Calculations on NbVMnNi9 in R3m with DFT-r2SCAN yield an electrons per atom (filled shells, Nb 4d) of 4.4, a band centre from the Fermi level (filled shells, Nb 4d) of -3.66 eV, an electrons per atom (filled shells, V 3d) of 3.9, a band centre from the Fermi level (filled shells, V 3d) of -2.70 eV, an electrons per atom (filled shells, Mn 3d) of 5.6 and a band centre from the Fermi level (filled shells, Mn 3d) of -2.96 eV.